Calculated properties

crystal, space group, case, method, EA [eV]
FrTlCl3, Fm-3m, "(110) surface, film thickness 7.8 Å", r2SCAN+D4, 4.38